{"compound": "MgTi5O8", "space_group": "F-43m", "method": "DFT (r2SCAN)", "theoretical density [g cm⁻³]": 4.27, "formation energy ΔE_cp relative to the most competing phases [meV/atom]": 63, "cohesive energy (E_coh) [eV/atom]": 6.44}
{"compound": "triclinic Sc₂Fe", "space_group": "P1̄, triclinic", "method": "DFT (r2SCAN)", "theoretical density [g cm⁻³]": 4.07, "formation energy ΔE_cp relative to the most competing phases [meV/atom]": 108, "cohesive energy (E_coh) [eV/atom]": 4.21, "DOS at E_F [per eV per atom]": 0.64}